DFT results

Calculations on an adlayer of C2H5 on Ru(10-11) (0.93 nm² cell) with RPBE//rev-vdW-DF2 (remark: at best metastable in rev-vdW-DF2; a forced packing, past saturation) yield an average formation energy per adsorbate with respect to CH4 and H2 gases, 10.8 adsorbates/nm² of 3.33 eV.
Calculations on an acetylacetonate (acac) adlayer on Mo(111) (1.55 nm² cell, acac: acetylacetonate) with rev-vdW-DF2 (remark: not checked against measurements; a forced packing, past saturation) yield a ΔEf per adsorbate at θ = 4.5 nm⁻² (ref. CH4(g), H2O(g), H2(g)) of 3.83 eV.
With rev-vdW-DF2, we obtain for Si-terminated C49-TiSi2(021) (unit cell with a < c < b) with an adsorbed layer of CH3CH(CH3)O (surface cell area 1.36 nm²) (remark: not checked against measurements) a ΔEf per adsorbate at θ = 0.7 nm⁻² (ref. CH4(g), H2O(g), H2(g)) of 0.44 eV, a ΔEf per adsorbate at θ = 1.5 nm⁻² (ref. CH4(g), H2O(g), H2(g)) of 0.47 eV, a ΔEf per adsorbate at θ = 2.2 nm⁻² (ref. CH4(g), H2O(g), H2(g)) of 0.52 eV, a ΔEf per adsorbate at θ = 2.9 nm⁻² (ref. CH4(g), H2O(g), H2(g)) of 0.64 eV, a ΔEf per adsorbate at θ = 3.7 nm⁻² (ref. CH4(g), H2O(g), H2(g)) of 0.72 eV and a ΔEf per adsorbate at θ = 4.4 nm⁻² (ref. CH4(g), H2O(g), H2(g)) of 0.88 eV.
Calculations on the Mo/Si-terminated tetragonal MoSi2(110) surface with an adsorbed SiH layer (surface cell area 1.25 nm²) with RPBE//rev-vdW-DF2 (remark: not checked against measurements) yield an average formation energy per adsorbate with respect to SiH4 and H2 gases, 13.6 adsorbates/nm² of 0.04 eV and an average formation energy per adsorbate with respect to SiH4 and H2 gases, 16.8 adsorbates/nm² of 0.44 eV.